DFT results

When the (100) surface plane of Al5NP3As (#44) (5.6 Å film) is calculated with rMS-RPBEl, the CBM depth below vacuum is 4.93 eV. As measured, NaCl (Fm-3m) has an electron affinity of 0.5 eV (single crystal, from Ag vacuum threshold minus Ag contact barrier, internal photoemission threshold). When the (001) surface plane of B1 sodium chloride (11.2 Å film) is calculated with HSE06@PBE, the CBM depth below vacuum is 1.35 eV. We ran rVV10 on a 2D form of GaSF (#156) (1 layer) (remark: doubtful) and found that its CBM depth below vacuum is 4.00 eV. We ran HSE06+D3 on a 2D form of Sn2CdI6 (#12) (2 layers) and found that its CBM depth below vacuum is 3.61 eV. When the (11-20) surface plane of Li6AsSb (#187) (4.5 Å film) is calculated with mBEEF, the CBM depth below vacuum is 2.28 eV. We ran HISS+SOC on a 2D form of Bi2BaO4 (#12) (1 layer) and found that its CBM depth below vacuum is 1.33 eV. We ran DFT (PBEsol) on the (010) surface of Sn2GeSi (P21/m) (8.6 Å film, hydrogen-capped) and found that its CBM depth below vacuum is 3.58 eV. When the (11-20) surface plane of PtKO6I (#149) (5.2 Å film) is calculated with DFT (r2SCAN), the CBM depth below vacuum is 4.84 eV.